WC predicts that Cd6 S5 Se1 (P3m1) (remark: doubtful: it includes the strain energy of another functional's geometry) has an E_f of -0.62 eV/atom. r²SCAN+rVV10 gives As1 La2 O2 (I4/mmm) (remark: doubtful: it includes the strain energy of another functional's geometry) an E_f of -2.99 eV/atom. LDA gives Ge5 Sn1 (P-62m) a lowest optical phonon frequency at Γ (imaginary shown as negative) of 47.98 cm⁻¹. rev-vdW-DF2 predicts that S3 Se1 Sn1 W1 (P3m1) has a DOS within ~0.2 eV of E_F of 0.271 states/eV per atom. r²SCAN gives Si (C2/m) (+3.6% uniaxial strain along [100]) (remark: without LO-TO splitting) a highest-frequency Γ mode without LO–TO splitting of 535 cm⁻¹. As measured, unstrained Si (Fd-3m) has a highest zone-centre phonon of 520 cm⁻¹ (Raman scattering). r²SCAN gives Co1 Ni3 Si4 (R3) (+2% uniaxial strain along [0001]) a DOS within ~0.2 eV of E_F of 0.247 states/eV per atom, an elastic strain energy of 3.168 meV/atom and a uniaxial stress (tension positive) of 4.588 GPa. PBEsol predicts that Cd1 Mg1 Te2 (P-4m2) (-2.4% uniaxial strain along [001]) has a lattice parameter a of 4.627 Å, a c-axis length of 6.282 Å, a mass density of 4.839 g/cm3, a ⟨d_NN⟩ of 2.788 Å, a minimum first-shell coordination distance d_min of Cd of 2.812 Å and a distance from cadmium to the furthest atom in its first coordination sphere of 2.812 Å. vdW-DF-C09 gives O6 Sn1 Sr2 Ti1 (Fm-3m) (at 4.5 GPa) a calculated smallest valence-to-conduction band gap at the same k-point of 3.325 eV.